Simulation summary

a single Mn adatom on monolayer MoS2
functional: rev-vdW-DF2
remark: the same calculation in r2SCAN+rVV10 missed its lab check on metal adatoms; functionals disagree on its spin
energy change on adsorbing an isolated atom on the surface (negative if bound): -1.152 eV

the gas-phase dissociative electron attachment e⁻ + InMe2(SMe) → InMe2⁻ + SMe
functional: ωB97M-V//ωB97X-D3(BJ)
remark: not checked against measurements
reaction threshold energy from thermochemistry at 0 K: 1.91 eV

amorphous SiO2 surface at a coverage of 4.1 OH per nm², C atom (in a molecule with no bond to the surface; bonded to H, 2 C and Hf; one of 10 alike) of intact adsorbed HfCp2Cl2, at a coverage of 0.69/nm²
functional: r²SCAN ΔSCF on r²SCAN+rVV10 geometries
remark: not checked against measurements; one small patch, and a learned potential made the glass; the surface is metastable, as it has a lower form
core-level C 1s binding-energy shift (relative to C bonded to H, 2 C and Hf in gaseous HfCp2Cl2): -0.57 eV
initial-state part of the C 1s shift (relative to C bonded to H, 2 C and Hf in gaseous HfCp2Cl2): 0.03 eV
final-state (screening) part of the C 1s shift (relative to C bonded to H, 2 C and Hf in gaseous HfCp2Cl2): -0.60 eV

gas-phase reaction Mo(O)HCl2 → MoOCl + HCl
functional: CCSD(T)//PBE0-D3(BJ)
remark: not checked against measurements
molar enthalpy of reaction, Δ_rH_m, at 298 K: 240.1 kJ/mol

bare Pt(111), reaction HfCpCl3 → HfCl3* + C5H5* (HfCpCl3 = trichloro(cyclopentadienyl)hafnium), 1.07 nm² cell, gas at 10 Pa
functional: transition-state theory on optB88-vdW//r²SCAN+rVV10
remark: r2SCAN+rVV10 missed its lab check on sticking probabilities; a lower path may exist; its electronic state is in doubt; the saddle covers only part of the step; with estimated vibrations
lg(r_net / s⁻¹) per site, competing pathways excluded, T = 150 °C: 4.0
lg(r_net / s⁻¹) per site, competing pathways excluded, T = 250 °C: 4.1
lg(r_net / s⁻¹) per site, competing pathways excluded, T = 350 °C: 3.8
lg(r_net / s⁻¹) per site, competing pathways excluded, T = 450 °C: 3.2

TiC (titanium carbide) (Fm-3m, No. 225), random vacancies on the C sublattice, defect-to-lattice-site ratio 5.8:100, corresponding to 12% of the carbon positions
functional: GGA-PBEsol
typical nearest-neighbour C–C separation: 3.02 angstrom
typical dNN(C→Ti): 2.07 angstrom
typical nearest-neighbour Ti–Ti separation: 2.96 angstrom

Sc(C2H5)Br2 on Al/Sc-terminated Al3Sc(111)
functional: RPBE//rev-vdW-DF2
remark: the same calculation in rev-vdW-DF2 missed its lab check
E_f (vs. Sc(s), HBr(g), CH4(g), H2(g)): -2.76 eV

amorphous GaZnO_x (Ga/Zn = 2/1), Ga atom (neighbours O at 1.85, 1.88 and 1.89 Å; nearest metal Ga at 3.04 Å; 1.84 Å from the defect) with the most spin in its sphere at an O vacancy holding one H (charge 0; as H on metal; the missing O was bonded to 2 Ga and 1 Zn; nearest metals Ga at 1.8 Å, Ga at 2.1 Å, Zn at 2.4 Å, Ga at 3.6 Å and Ga at 3.6 Å)
functional: r²SCAN
remark: a learned potential made the glass; it may ionize in a larger cell; this form is never the stable one in HSE06
s-channel spin population in the atom's projector augmented-wave sphere: 0.186 electrons
p-orbital spin population in the atom's PAW sphere: 0.115 electrons
d-orbital spin population in the atom's PAW sphere: 0.001 electrons

Ag solutes at the symmetric Σ11 (113)[1-10] tilt boundary in fcc Cu, substitutional (Cu replaced), solute loading 4.72 atoms per nm²
functional: PBEsol + Landauer transport
remark: the same calculation in r2SCAN missed its lab check on pure metals' clean boundaries; may not be converged
ΔRA relative to the clean boundary: 0.019 fΩ m²
resistance-area product: 0.0841 fΩ m²
mean electron reflection probability: 8.73 %
ballistic Landauer conductance per unit area: 1.037 ×10¹⁵ S/m²

thermal ALD of Ir on Ir(111) from Ir(CH2CHCH2)3, then O2, then CH3OH, doses: 10 Pa for 2 s then 100 Pa for 10 s then 100 Pa for 10 s, with 5 s purges
functional: a mean-field microkinetic model on r²SCAN+rVV10//rev-vdW-DF2 (worse than guessing on published processes)
remark: this model missed its lab check; the precursor already loosens a ligand as it lands; the model has no sink for the precursor's carbon, so any that stays limits growth; self-limited growth
net Ir GPC at 300 °C: 2.3 atoms/nm²

InP (F-43m) at a substitutional Te doping level of 7.3×10²⁰ cm⁻³ (P-site dopant fraction x = 3.7%), ordered neutral dopants, r2SCAN+rVV10 lattice parameters of the pristine host, spin-orbit coupling neglected
functional: TASK on r²SCAN geometries
remark: not checked against measurements
electron–dopant coupling strength (RMS matrix element × cell volume, Δk = 0.62 Å⁻¹, 0.83 eV from the CB edge): 35 eV Å³

Hf5Ge3 (hafnium germanide) (P63/mcm, No. 193), crystal structure from r2SCAN
functional: HSE06 + Boltzmann transport with a constant mean free path
remark: the same calculation in r2SCAN missed its lab check
weak-field ordinary Hall coefficient at 295 K with the magnetic field along the a axis: -1.50 ×10⁻¹⁰ m³/C
ordinary Hall resistivity per unit field ρH/B at 295 K for weak B along c (negative for electron-like conduction): 12.6 ×10⁻¹⁰ m³/C
ordinary Hall coefficient R0 in the weak-field limit at 295 K, averaged over directions (negative for electron-like carriers): 3.21 ×10⁻¹⁰ m³/C

Hf2Si2O5N2 in the amorphous state, reaction Hf-N + H2O → Hf-OH + H-N of one molecule with one Hf-N bond, one 2.01 Å bond chosen for a low-energy saddle point, first shell 3 O + 2 N around the attacked Hf and 4 Hf around the leaving N, whose remaining bonds make angles of 96°, 103° and 151° with that bond
functional: r²SCAN+rVV10
remark: barely checked against measurements; a learned potential made the glass; other bonds change too; probably about 0.2 eV too low, to judge by coupled cluster on molecules; the search is unsure in glasses with a metal; the attacked bond doesn't fully break
energy of the activated complex relative to the free gas and the bare glass: -0.71 eV
activation energy relative to the molecule's lowest-energy state next to the bond: 0.16 eV

amorphous Al2O3 surface at a coverage of 7.2 OH per nm², intact adsorbed SiMe3(OEt), at a coverage of 0.90/nm²
functional: r²SCAN on r²SCAN+rVV10 geometries
remark: one small patch, and a learned potential made the glass; the surface is metastable, as it has a lower form
vacuum level (VL) shift due to the adsorbate, referenced to the adsorbate-free surface: -0.75 eV

gas-phase abstraction Ta((CH3)3CN)(N(CH3)2)3 + H → Ta(CH3C(CH2)(CH3)N)(N(CH3)2)3 + H2
functional: PW6B95-D3(BJ)//ωB97X-D3(BJ)
remark: the same calculation in ωB97M-V missed its lab check on activation energies
298 K activation enthalpy for the doublet channel measured from the separated-reactant asymptote: 32.9 kJ/mol

Pt5SnP (platinum tin phosphide) (P4/mmm, No. 123), crystal structure from r2SCAN
functional: LAK
remark: the lattice has imaginary phonons at 295 K in one or more functionals
resistivity–mean free path product for transport along a, constant-λ approximation: 19.6 ×10⁻¹⁶ Ω m²
product of bulk resistivity and electron mean free path for current along c, with constant mean free path: 12.7 ×10⁻¹⁶ Ω m²
ratio λ/⟨σ⟩ of mean free path to direction-averaged conductivity (constant λ): 16.6 ×10⁻¹⁶ Ω m²

rutile GeO2, Sn_Ge center, charge state 0, orientational average
functional: r²SCAN + T-matrix and Boltzmann transport
remark: this method missed its lab check
threshold defect concentration (10% decrease in lattice thermal conductivity κ_lat, 300 K): 6.6e+19 cm^-3

BN (F-43m, No. 216), H_N center, charge state +1, 1 unpaired electron
functional: GGA-PBEsol
remark: from a small supercell, whose images affect the defect strongly
nearest-neighbor H–B distance: 1.25 angstrom
H–B stretching force constant for the nearest B atom: 10.6 eV/Å²
2nd to 3rd shortest H–B interatomic distance: 1.94 angstrom
k_stretch(H–B) for the 2nd–3rd closest B atoms to H: -0.7 eV/Å²
separation between hydrogen and its 4th closest neighboring boron atom: 1.94 angstrom
H–B stretching force constant for the 4th nearest B atom: -0.1 eV/Å²

amorphous Si3N4 with 4.3 NH2 and 4.3 NH per nm², reaction N-H* + Ru(tmm)(CO)3 → N-Ru(CO)3(tmm·H)* (Ru(tmm)(CO)3 = tricarbonyl(trimethylenemethane)ruthenium), 1.16 nm² cell
functional: r²SCAN+rVV10
remark: not checked against measurements; its edge-sharing tetrahedra may be unusually reactive; one patch of a glass that a learned potential made; the reference surface relaxed to a lower form; the slab has a lower form
reaction energy to the adsorbed products, relative to the separated reactants: -0.34 eV

Mn–Ag pair (neutral atoms, isolated), lowest electronic state found, interaction energy divided by the bare nuclear Coulomb repulsion
functional: scalar-relativistic r²SCAN
remark: not checked against measurements
Coulomb screening factor for atoms 0.25 Å apart: 0.176
Coulomb screening factor for atoms 0.3 Å apart: 0.135
Coulomb screening factor for atoms 0.35 Å apart: 0.106
Coulomb screening factor for atoms 0.4 Å apart: 0.0844
Coulomb screening factor for atoms 0.45 Å apart: 0.0681
Coulomb screening factor for atoms 0.5 Å apart: 0.0559

anatase TiO2:Er (2 Er replacing Ti, 1 O vacancy, 16-formula-unit cell), most favorable arrangement found, no external stress
functional: r²SCAN+rVV10
remark: this method missed its lab check; the rutile cell can't hold a distortion that may lower it; the anatase cell is probably only metastable; these methods wrongly put other TiO2 phases below rutile
E_rel (rutile reference): 6.9 meV per formula unit

the aqueous cleavage of the Hf-O bond of Hf(OH)3-OTi(OH)3 (a cluster model of doped or mixed HfO2) by acid hydrolysis with H3O⁺, 3 further explicit waters, etchant at 1 mol/L, hydrolysis
functional: B3LYP-D4/C-PCM
remark: this method missed its lab check; the metal has fewer neighbors than in many solids, so may react far more easily than its film; the metal may hold too few waters; ωB97M-V's barriers on metals are below measured ones; forms with a further bridge, which can be much lower, were left out
Gibbs free energy at 25 °C of the upper point relative to the lower point (points taken from the ωB97M-V barrier): 66.1 kJ/mol

Si on Ga's site in free-standing monolayer GaSe
functional: r²SCAN+rVV10
remark: such values missed their lab check
charge-state transition level (+1/-1) referenced to the VBM: 1.91 eV
charge-state transition level (+1/-1) under the CBM: 0.68 eV
ε(+1/-1) − E_vac: -4.17 eV

4H-SiC, Cr_Si center, 4H polytype, charge +1, spin 1/2, on the hexagonal site of Si, about C1 symmetry, nucleus: Si with 4 C at 1.88 to 1.90 Å, 3.1 Å from the atom with the most spin, mean of 2 alike
functional: DD-PBE0 on HSE06 geometries
remark: the isotropic part lacks core polarization
Si-29 contact hyperfine constant: -29.7 MHz
axial component b of the ²⁹Si hyperfine tensor (A∥ = a + 2b): -2.32 MHz

one Li atom on a substrate-free 1H-MoTe2 single layer with an isolated Te vacancy in the upper atomic plane of Te
functional: HSE06+rVV10 on r²SCAN+rVV10 geometries
remark: the same calculation in r2SCAN+rVV10 missed its lab check
binding energy at the global-minimum site with respect to the free atom, positive if bound: 2.85 eV
transition-state energy relative to the isolated atom, for passage through the sheet: -0.54 eV
energy at the global minimum site vs. adatom on the pristine sheet: -1.25 eV
transition-state energy for passing through the sheet, relative to an adatom on the pristine sheet: 1.06 eV

ZrO2:Pb (Pca2₁, 3.12% cation-site substitution, 1.56% of O sites vacant for charge balance), cell and ions relaxed to zero stress, single Zr31PbO63 SQS cell
functional: GGA-PBEsol
remark: not checked against measurements
lattice parameter a: 5.272 angstrom
b-axis length: 5.047 angstrom
unit-cell dimension along the c axis: 5.089 angstrom

gas-phase dissociative ionization e⁻ + ZrCl3(acac) → ZrCl2(acac) + Cl⁺ + 2 e⁻, acac: acetylacetonato
functional: ωB97M-V//ωB97X-D3(BJ)
remark: not checked against measurements
reaction threshold energy from thermochemistry at 0 K: 17.30 eV

amorphous In-Ga-Zn oxide (In:Ga:Zn = 5:1:6), O atom (of a hydroxyl; neighbours Zn at 2.02 Å (which has 4 O), In at 2.13 Å (5 O), In at 2.52 Å (6 O); H at 1.014 Å; 1.01 Å from the defect) at interstitial H (charge +1; as a hydroxyl; nearest metals Zn at 2.5 Å, In at 2.5 Å, Ga at 2.6 Å, Zn at 2.7 Å and Zn at 3.0 Å), 1 eV broadening, energy scale calibrated to ZnO's measured peak
functional: r²SCAN with a full core hole
remark: such values missed their lab check; a learned potential made the glass; includes a lasting rearrangement of the glass
X-ray absorption onset E_onset at the O K edge (0.25 Mb criterion): 532.60 eV
spectral centroid Ec of the oxygen K-edge absorption in the range 528 to 548 eV: 539.49 eV
location of the 1st of 2 maxima in the O K-edge absorption cross-section: 533.7 eV
O K-edge absorption peak energy (2nd of 2 peaks): 539.0 eV

NO adsorbed on TiN(111), with a full layer of NH in the places of the next N, coverage 1.08 per nm², intact
functional: r²SCAN+rVV10
remark: an idealized termination; a bond of the surface opens
surface preparation energy (distortion to the adsorption geometry): 3.18 eV
molecular deformation energy on adsorption: 1.16 eV
interaction energy between the deformed adsorbate and the deformed surface: -4.79 eV
nonlocal dispersion contribution to the adsorption energy: -0.01 eV
change in vibrational zero-point energy (ZPE) due to adsorption: 0.03 eV
maximum harmonic frequency of the adsorbate: 1135 cm-1

amorphous InGaZnO4 (cooled at 3 K/ps), In atom (neighbours O at 2.05, 2.06, 2.10, 2.23 and 2.25 Å; nearest metal In at 3.24 Å; 4.91 Å from the defect) at an O vacancy (charge +1; the missing O was bonded to 2 Ga and 1 Zn; nearest metals Ga at 1.6 Å, Zn at 1.7 Å, Ga at 2.1 Å, Zn at 3.6 Å and Zn at 3.6 Å)
functional: r²SCAN
remark: a learned potential made the glass; this form is never the stable one in HSE06
s-channel spin population in the atom's projector augmented-wave sphere: 0.002 electrons
p-orbital spin population in the atom's PAW sphere: 0.001 electrons
d-orbital spin population in the atom's PAW sphere: 0.000 electrons

H⁻ + Zn(NH2)⁺ ion-pair channel of gas-phase ZnH(NH2) under electron impact
functional: CCSD(T)//ωB97X-D3(BJ)
remark: not checked against measurements
reaction threshold energy from thermochemistry at 0 K: 10.72 eV

amorphous mixed oxide of indium, gallium and zinc in the atomic proportions 1:3:2, O atom (of a hydroxyl; neighbours Ga at 2.05 Å (which has 5 O), Zn at 2.09 Å (4 O), Zn at 2.30 Å (5 O); H at 0.971 Å; 0.97 Å from the defect) at interstitial H (charge -1; as a hydroxyl; nearest metals Zn at 2.4 Å, Zn at 2.5 Å, Ga at 2.5 Å, Zn at 2.8 Å and In at 3.1 Å)
functional: LAK ΔSCF on r²SCAN geometries
remark: a learned potential made the glass; metals trap two of the electrons, and in HSE06 such forms are almost never as stable as charge +1; includes a lasting rearrangement of the glass; without the cell's charged background, about 0.2 eV higher per unit of positive charge
O 1s core-level binding energy shift relative to the O average in the defect-free film: 1.14 eV